{"compound": "Ru(0001) with one fcc-bound H atom per top-layer Ru atom", "system": "surface Ru atom (bonded to 4 H and 9 Ru; 0.1 Å above the adsorbate-free surface's top heavy atom) beside reacted Cl2 (split into 2 × Cl (on Ru)), at a coverage of 0.99/nm²", "method": "r2SCAN+rVV10", "remark": "other products may be lower", "minimum Ru–H bond length [angstrom]": 1.59, "largest bonded Ru–H distance [angstrom]": 1.80, "smallest bond length d(Ru–Ru) [angstrom]": 2.69, "longest Ru–Ru bond length [angstrom]": 2.74}